the gas-phase oxidative addition W(CO)5 + N2H4 → W(NH2)2(CO)5 by r2SCAN-D4//ωB97X-D3(BJ) (remark: the same calculation in ωB97M-V missed its lab check on transition metals' reaction enthalpies; a species has a lower, rearranged form) => reaction enthalpy at 298 K -112.5 kJ/mol
the gas-phase dissociative ionization e⁻ + Ru(CO)3(PMe3) → Ru(CO)2(PMe3) + CO⁺ + 2 e⁻ by PBE0-D3(BJ)//ωB97X-D3(BJ) (remark: not checked against measurements) => thermochemical threshold energy at 0 K 16.02 eV
H at the Σ5 (001) twist grain boundary in bcc Mo, interstitial, 2.01 solute atoms per nm² by r2SCAN + Landauer transport (remark: this method missed its lab check on pure metals' clean boundaries; may not be converged) => specific resistance added to the clean boundary's 0.090 fΩ m², specific resistance 1.21 fΩ m², mean electron reflection probability 59.9 %, Landauer conductance per area 0.4959 ×10¹⁵ S/m²
Si–Si scission by HF(aq) in SiH3-SiH3 (Si cluster model), with 3 extra explicit water molecules and 1 M etchant, via an associative route by B3LYP-D4/C-PCM (remark: this method missed its lab check) => Gibbs energy rise at 25 °C (between the two points that set ωB97M-V's barrier) 126.8 kJ/mol
amorphous Si44N62H26 (a model of SiN:H at 20 at.% H concentration), reaction Si-H + HF → Si-F + H2 of one molecule with one Si-H bond, for a single 1.48 Å bond chosen for its low-energy transition state, bond lengths at the attacked atom Si–H 1.48 Å and Si–N 1.69, 1.72 and 1.78 Å, departing H bound to 1 Si by r2SCAN on r2SCAN+rVV10 geometries (remark: not checked against measurements; the glass is a bond-switching model) => energy of the molecule beside the bond before it reacts (relative to the free gas and the empty glass) -0.73 eV
Hf0.5Zr0.5O2 (polar orthorhombic Pca2₁) doped with Zn on 3.12% of the cation sublattice and charge-balanced by vacancies on 1.56% of O sites, Zr16Hf15ZnO63 SQS (one configuration), (001) film, in-plane strain -2% biaxial, single domain, long axis labelled 1, polarization axis labelled 3 with its sense taken from the fluorite parent by r2SCAN (remark: not checked against measurements) => elastic constant C11 423 GPa, elastic constant C22 392 GPa, elastic constant C33 415 GPa, elastic constant C23 148 GPa, elastic constant C13 131 GPa, elastic constant C12 184 GPa
the aqueous half-reaction [Cr(OH)3(H2O)3] + H⁺ + e⁻ ⇌ [Cr(OH)2(H2O)3] + H2O by LC-ωPBE-D3(BJ)/SMD//B3LYP-D4 with no outer waters (remark: the same calculation in ωB97M-V/SMD missed its lab check; the method's mean absolute error on like measurements is 0.44 V) => standard reduction potential vs SHE -0.20 V
uncovered (110) face of tungsten, C atom (in C6H5CoO; bonded to H, 2 C and Co; one of 5 alike) of the adsorbed product of the step CoCp(CO)2 → Co(C5H5)(CO)* + CO*, adsorbate coverage of 0.88 per nm² by RPBE ΔSCF on r2SCAN+rVV10 geometries (remark: its lab check passed, but had no case like this; the product may have lower forms) => core-level C 1s binding energy (from the Fermi level, calibrated to one measured line) 284.47 eV
solid Al2Cu2(OtBu)8, P-1 phase, molecular solid, 1 formula unit in each primitive cell by rev-vdW-DF2 (remark: this method missed its lab check on differences between like compounds; the crystal's bond lengths may be wrong, to judge by measurements; this functional's sublimation energies depend on the pseudopotentials) => static sublimation energy (no vibrations) 178.4 kJ/mol, sublimation enthalpy at 298 K (estimated as the static energy minus 2RT) 173.4 kJ/mol, energy to separate the crystal into unrelaxed molecules 186.7 kJ/mol, energy change of a free molecule on relaxing from its shape in the crystal -8.3 kJ/mol
hydroxylated ZrO2 (monoclinic) (-111), 4.5 bridging OH/nm^2, reaction O-H* + SiH(NMe2)3 → O-SiH(NMe2)2* + HNMe2 (first ligand exchange), cell cross-section 1.33 nm² parallel to the surface by r2SCAN+rVV10 (remark: a more strongly bound state lies off this path) => zero-point correction to the activation barrier (from the adsorbed state) 0.05 eV, zero-point correction to the adsorption energy before reaction 0.01 eV
gaseous FeCp⁻, quintet, anion of: (cyclopentadienyl)iron by ωB97X-D3(BJ) => shortest Fe-C distance (center to ligand) 2.332 Å, longest Fe-C distance (center to ligand) 2.472 Å
gadolinium-doped wurtzite AlN (33.3% of cation sites), no applied stress, one SQS realization with cell contents Al32Gd16N48 by r2SCAN+rVV10 (remark: the same calculation in HSE06 missed its lab check; 4f levels left out) => calculated band gap (counting any defect levels) 2.95 eV
the gas-phase dissociation NiCl → Ni + Cl by B2GP-PLYP-D3(BJ)//ωB97X-D3(BJ) (remark: not checked against measurements; the double hybrid and the other functionals disagree; spin-contaminated; an electronic state is unsure) => bond dissociation energy at 0 K 2.82 eV
Hf0.5Zr0.5O2 (polar orthorhombic Pca2₁) doped with Gd on 6.25% of the cation sublattice and charge-balanced by vacancies on 1.56% of O sites, Hf15Zr15Gd2O63 SQS (one configuration), (111) film, in-plane strain +2% biaxial, single domain, long axis labelled 1, polarization axis labelled 3 with its sense taken from the fluorite parent by r2SCAN+rVV10 (remark: not checked against measurements) => elastic constant C11 300 GPa, elastic constant C22 362 GPa, elastic constant C33 361 GPa, elastic constant C23 110 GPa, elastic constant C13 82 GPa, elastic constant C12 107 GPa
anatase TiO2 [I41/amd], Ni on Ti's site, in its lowest form at each charge by r2SCAN (remark: not checked against measurements) => transition level above valence band (-1/-2) 1.28 eV, pressure coefficient of the transition level's height above the valence band (-1/-2) 24 meV/GPa, pressure coefficient of the transition level's depth below the conduction band (-1/-2) -27 meV/GPa
neutral B atom interacting with a neutral Ni atom in vacuum, lowest-lying state found, unrestricted orbitals by scalar-relativistic ωB97M-V (remark: unlike r2SCAN's) => net number of unpaired spins (0.2 Å apart) 1, net number of unpaired spins (0.25 Å apart) 1, net number of unpaired spins (0.3 Å apart) 1, net number of unpaired spins (0.35 Å apart) 1, net number of unpaired spins (0.4 Å apart) 1
reduced-density amorphous InGaZnO4 (ρ = 5.24 g cm⁻³), O atom (bonded to 1 Ga and 3 Zn; to 1 Ga and 2 Zn without the defect; 3.77 Å from the defect) at interstitial H (charge +1; as a hydroxyl; nearest metals Ga at 2.4 Å, Zn at 2.5 Å, In at 2.9 Å, Zn at 2.9 Å and Zn at 3.0 Å) by r2SCAN (remark: such values missed their lab check; a learned potential made the glass; includes a lasting rearrangement of the glass) => quadrupole coupling C_Q of ¹⁷O -4.44 MHz, field-gradient asymmetry η 0.44
gaseous Nb(NtBu)Cl2, name: (tert-butylimido)dichloroniobium by ωB97M-V//ωB97X-D3(BJ) (remark: not checked against measurements; a ground state's spin is unsure) => adiabatic electron affinity 1.70 eV, anion vertical detachment energy 1.97 eV
Ga-doped rutile TiO2 with 2 Ga replacing Ti and 1 O vacancy per 8 formula units, SnO2-clamped (110) epitaxial film, most stable arrangement identified, space group P1, ideal rutile axis convention with a ≤ b by LDA (remark: the same calculation in PBEsol on the r2SCAN+rVV10 structure missed its lab check; for one orientation of the dopants) => optical permittivity along a 5.77, optical permittivity along b 5.91, optical permittivity along c 6.42
Si(100)-(2×1) with two H per dimer, one on each dimer atom, reaction [C4H9O3P]H* + MoCl5 → [C4H9O3P]MoCl4* + HCl at a full inhibitor layer of butylphosphonic acid (bound by BuPO3H2 + H* → PC4H10O3* + H2; 5.1 per nm²), less one molecule per cell,, cell footprint 1.18 nm² by optB88-vdW//r2SCAN+rVV10 (remark: not checked against measurements; from a constrained structure, not a true saddle; the true top may be higher) => transition-state energy (relative to the separated reactants) -0.07 eV, activation barrier (from the adsorbed state) 0.81 eV
gas-phase reaction BH2(OiPr) → BH + iPrOH by transition-state theory on CCSD(T)//PBE0-D3(BJ) (remark: not checked against measurements; the saddle lies below the separated products) => log10 of the high-pressure rate constant in s⁻¹ (200 °C) -36.6, log10 of the high-pressure rate constant in s⁻¹ (300 °C) -27.7, log10 of the high-pressure rate constant in s⁻¹ (400 °C) -21.5
amorphous phase of In-Ga-Zn-O with 2:1:1 cation stoichiometry, O atom (neighbours Ga at 1.88 Å (which has 5 O), Zn at 1.95 Å (5 O), In at 2.06 Å (5 O)), no defects, quench #2, broadening = 1 eV, energy calibrated to expt. ZnO peak by r2SCAN with half a core hole (remark: not checked against measurements; a learned potential made the glass) => peak cross-section of the O K-edge absorption (1st of 2 peaks) 1.16 Mb, peak cross-section of the O K-edge absorption (2nd of 2 peaks) 0.83 Mb
Mo(NH)(CO)3* on the Mo/N-terminated β-Mo2N(001) surface by rev-vdW-DF2 (remark: this method missed its lab check) => formation energy (against Mo(s), CH4(g), H2O(g), NH3(g) and H2(g)) 2.98 eV
Ir [Fm-3m, #225], freestanding 1.16 nm thick membrane with (100) surface orientation, made, 6 monolayers by PBEsol on rescaled r2SCAN geometries (remark: not checked against measurements) => excess energy over the bulk crystal (0 K) 0.501 eV/atom, excess energy per nominal surface area (0 K) 3.28 J/m²
silicon-doped InAs (F-43m) with a dopant concentration of 6.6×10²⁰ atoms/cm³ (3.7% of the indium replaced), neutral dopants in a periodic supercell, lattice constants fixed at the undoped r2SCAN+rVV10 values, without SOC by LAK on r2SCAN geometries (remark: the same calculation in HSE06 missed its lab check) => rise of the absorption edge (undoped host with as many electrons in rigid bands) 1.333 eV, optical effective mass (undoped host with as many electrons in rigid bands) 0.253 m_e, unscreened plasma energy (undoped host with as many electrons in rigid bands) 1.89 eV
amorphous phase of In-Ga-Zn-O with 1:3:6 cation stoichiometry, Zn atom (bonded to 4 O; 3.31 Å from the defect) at an O vacancy holding two H (charge 0; as two H on metals; the missing O was bonded to 1 In, 1 Ga and 2 Zn; nearest metals Ga at 1.8 Å, Zn at 1.8 Å, Zn at 2.5 Å, In at 2.9 Å and Zn at 3.5 Å) by r2SCAN (remark: not checked against measurements; a learned potential made the glass; includes a lasting rearrangement of the glass; with the core hole its sign may differ) => initial-state Zn 1s binding-energy shift (relative to its element's mean in the defect-free film) 0.20 eV, initial-state Zn 1s binding-energy shift (relative to the same atom without the defect) 0.10 eV
Mn replacing Ni at the (101) twin boundary in NiSi with the MnP structure, areal solute density 1/1.01 nm⁻² by RPBE (remark: not checked against measurements; the fracture surfaces are metastable) => Rice-Wang change in the work of separation per solute atom (negative if embrittling) (solute left where the cleavage finds it) -0.48 eV
Ge(111), with one H on each top Ge atom, etch step (*Ge)3GeH + H2(g) → (*Ge)2GeH2 + *GeH (H2 breaking the Ge-Ge back bond), 1.25 nm² cell by HSE06-D3(BJ)//r2SCAN+rVV10 (remark: its k-points omit Γ, so the gap may be too wide) => calculated gap of the thin slab with its surface states (before the step) 1.82 eV, highest occupied level of the slab (before the step, relative to vacuum) -4.86 eV, lowest unoccupied level of the slab (before the step, relative to vacuum) -3.04 eV, calculated gap of the thin slab with its surface states (at the transition state) 1.68 eV, calculated gap of the thin slab with its surface states (with the products adsorbed) 1.83 eV
amorphous phase of In-Ga-Zn-O with 1:2:1 cation stoichiometry, Ga atom (with a share of the trapped electrons; neighbours O at 1.90, 1.90 and 1.91 Å; nearest metal In at 2.68 Å; 1.75 Å from the defect) at an O vacancy holding one H (charge -1; as H on metal; the missing O was bonded to 1 In and 2 Ga; nearest metals In at 1.6 Å, Ga at 1.7 Å, Ga at 2.0 Å, Zn at 3.4 Å and In at 3.8 Å) by r2SCAN (remark: a learned potential made the glass; metals trap two of the electrons, and in HSE06 such forms are almost never as stable as charge +1) => gain of s electrons in the atom's sphere (relative to the same atom without the defect) 0.08
lanthanum-doped wurtzite AlN (25% of cation sites), zero stress, one Al36La12N48 special quasirandom structure (SQS), single-domain by LDA (remark: the same calculation in r2SCAN+rVV10 missed its lab check) => piezoelectric constant d33 8.3 pm/V, piezoelectric constant d31 -4.6 pm/V, piezoelectric constant d15 -10.6 pm/V, piezoelectric constant d33,f of a clamped film (along c) 4.79 pm/V
amorphous ZrO2 film on amorphous SiO2, O atom (bonded to 2 Zr at 1.93 to 1.94 Å with an angle of 157°; 1.2 Å into the amorphous ZrO2 from the interface) in a stack by HSE06 (remark: one small model of the interface) => intrinsic-atomic-orbital (IAO) charge of O (ground state) -0.73 e
breaking of the Si-O bond in Si(OCH3)2(CH2CH2CH3)-OCH3 with OH⁻ as the aqueous etching species, with 3 extra explicit water molecules and 1 M etchant, via an associative route by ωB97M-V/SMD//B3LYP-D4 (remark: this method missed its lab check) => Gibbs energy of the reactant complex relative to the separated reactants (25 °C) 36.2 kJ/mol, Gibbs energy of the first transition state relative to the separated reactants (Si-O forms, 25 °C) 78.5 kJ/mol, Gibbs energy of the intermediate relative to the separated reactants (adduct, 25 °C) 31.8 kJ/mol, Gibbs energy of the second transition state relative to the separated reactants (Si-O breaks and H transfer, 25 °C) 55.9 kJ/mol, Gibbs energy of the product complex relative to the separated reactants (25 °C) -4.5 kJ/mol